{"formula": "Zr2SrPbO6", "sg": "R3m", "xc": "GGA-PBEsol", "volume [Å3/atom]": 14}
{"formula": "IrPt2NiSi4", "sg": "Pm", "case": "+1.5% biaxial strain in the (100) plane", "xc": "GGA-PBE", "volume [Å3/atom]": 15}